At the r²SCAN level, Mg3O2Se (Immm) shows an electron effective mass of 0.27 m₀.